First-principles data

Ag solute at the CSL-matched Cu(111)‖W(110) interface, Γ = 1/1.11 atoms/nm², 10:8 interface supercell, twisted by 5.3°, W lattice strained -0.3% and -2.3% by r2SCAN meta-GGA (remark: not checked against measurements; an idealized interface, with no sites tried inside the W; the conductor would break within itself first) -> ΔE_seg^s, bulk Cu substitutional site → Cu fracture surface (negative if segregation is favored) -0.60 eV